DFT results

Calculations on orthorhombic PdNbGe [Pnma] with DFT (r2SCAN) yield a shear modulus of 65.8 GPa, a Young's modulus of elasticity of 177 GPa, a Poisson ratio (ν) of 0.34, a mass density of 9.49 g/cc, a bulk modulus of 187 GPa and a universal anisotropy index (5G_V/GR + KV/KR − 6) of 1.0.

Calculations on tetragonal SnGaPt₅ [P4/mmm] with DFT (r2SCAN) yield a reflectance at a wavelength of 450 nm of 59 %, a reflectance at a wavelength of 550 nm of 60 %, a reflectance at a wavelength of 633 nm of 62 % and a reflectance at a wavelength of 650 nm of 63 %.